formula; space group; method; lattice parameter a [Å]; cell length b [Å]; c-axis length [Å]; ρ [g/cc]; avg. NN distance r_NN [Å]; lattice parameter β (conventional cell) [°]; experimental value
cobalt aluminide (CoAl); P2/m; DFT-PBE; 4.092; 2.783; 8.541; 5.948; 2.459; 99.49; CoAl (B2, Pm-3m): density 6.14 g/cm³ (from lattice parameters)